First-principles data

## HgP2 (P-3m1)
r2SCAN+D4 results
formation energy: 0.04 eV per atom

## Cs5CuNi2O8 (cesium copper nickel oxide) (Immm, No. 71)
r2SCAN+U results
formation energy: -1.11 eV per atom